[optB88-vdW] In₅CaO₈ (space group F-43m) (remark: doubtful: the k-mesh, or the interpolation on it, may be too coarse): density of states within about 0.4 eV of the Fermi level = 0.103 states/eV per atom
[r2SCAN] Zn₈Ag₃La₃ (space group C2/m), Ba_La (site 1 of 2), 1/6 substitution: density of states within about 0.4 eV of the Fermi level = 0.494 states/eV per atom
[r2SCAN] Ni₅Si (space group Cmmm), neutral v_Ni (site 2 of 3), 36-atom supercell: density of states within about 0.4 eV of the Fermi level = 0.813 states/eV per atom, spin polarisation near the Fermi level = -42.44 %, largest spin moment on one atom = 0.506 μB
[r²SCAN+SOC] CuGaAl (space group P4/nmm): density of states within about 0.4 eV of the Fermi level = 0.265 states/eV per atom
[LDA] Sn₂Cd₂Se₃Te (space group P4mm): density of states within about 0.4 eV of the Fermi level = 0.206 states/eV per atom
[HSE06] Ag₅La (space group P6/mmm), Pt_Ag (6-fold site), 1/30 substitution: density of states within about 0.4 eV of the Fermi level = 0.483 states/eV per atom
[r²SCAN-L] PdZr₂Sb₃ (space group P-4m2): density of states within about 0.4 eV of the Fermi level = 0.509 states/eV per atom
[BEEF-vdW] In₂ZnIr (space group P6₃/mmc), neutral v_In, 32-atom supercell: density of states within about 0.4 eV of the Fermi level = 0.317 states/eV per atom
[AM05] AlTi₂N (space group P6₃/mmc), Ag_Al, 25% Ag-doped: density of states within about 0.4 eV of the Fermi level = 0.482 states/eV per atom
[LDA] Sn₃Al₂Zn₃N₈ (space group Pm), neutral Znᵢ, 32-atom supercell: density of states within about 0.4 eV of the Fermi level = 0.051 states/eV per atom
[r2SCAN] V₂Ti₃ZrC₆ (space group C2/m), Fe_V, 1/6 substitution: density of states within about 0.4 eV of the Fermi level = 0.350 states/eV per atom, spin polarisation near the Fermi level = -4.19 %, largest spin moment on one atom = 2.064 μB
[LDA] CoAg2Cu (space group P3m1), Cd substituting for Cu (next to 3 Ag, 3 Co and 6 Cu), 16.7% Cd: density of states within about 0.4 eV of the Fermi level = 0.662 states/eV per atom, spin polarisation near the Fermi level = -51.13 %, net spin moment of the cell = 9.53 μB, largest spin moment on one atom = 1.678 μB
[r2SCAN] Ba2SrInO (space group P4/mmm), Rb substituting for Ba, 1 in 12: density of states within about 0.4 eV of the Fermi level = 0.611 states/eV per atom
[r²SCAN+rVV10] ScHfPd6 (space group P4/mmm) (remark: doubtful): density of states within about 0.4 eV of the Fermi level = 0.313 states/eV per atom
[r²SCAN+rVV10] PdCo₄Se₈ (space group I-4m2), neutral Se_Co, 26-atom supercell: density of states within about 0.4 eV of the Fermi level = 0.503 states/eV per atom
[PBEsol] FeRh3Al2 (space group P4/mmm), Mn substituting for Fe, 1 in 4: density of states within about 0.4 eV of the Fermi level = 0.490 states/eV per atom, spin polarisation near the Fermi level = -42.93 %, net spin moment of the cell = 17.15 μB, largest spin moment on one atom = 3.741 μB
[HSE06] Cu₂Ru₆Ti₇Ta (space group C2/m), dopants on mutually distant sites: density of states within about 0.4 eV of the Fermi level = 0.370 states/eV per atom
[r2SCAN] PdSrGe₃ (space group I4mm), neutral v_Sr, 25-atom supercell: density of states within about 0.4 eV of the Fermi level = 0.364 states/eV per atom
[HSE06] Al₂NiRu₂Ti (space group P4mm), Sn_Al (next to 5 Al, 4 Ni, 4 Ru and 1 Ti), 1/8 substitution: density of states within about 0.4 eV of the Fermi level = 0.235 states/eV per atom
[SG4] In₃PtTi₁₂ (space group P4/mmm), neutral v_Ti (site 1 of 5), 32-atom supercell: density of states within about 0.4 eV of the Fermi level = 1.378 states/eV per atom
[PBEsol] Ti3CN2 (space group Cmcm): density of states within about 0.4 eV of the Fermi level = 0.345 states/eV per atom, shear modulus (Hill average) = 211.1 GPa, Young's modulus (Hill average) = 510.0 GPa, Poisson's ratio (Hill average) = 0.208, longitudinal speed of sound in a polycrystal = 10.33 km/s, transverse speed of sound in a polycrystal = 6.274 km/s
[PBEsol] Ga₂Rh₄La₃ (space group C2/m): density of states within about 0.4 eV of the Fermi level = 0.617 states/eV per atom
[PBEsol] Al₄Mo₃ (space group I4/mmm): density of states within about 0.4 eV of the Fermi level = 0.684 states/eV per atom
[PBEsol] W₄Nb₂C₃N₃ (space group P3m1): density of states within about 0.4 eV of the Fermi level = 0.275 states/eV per atom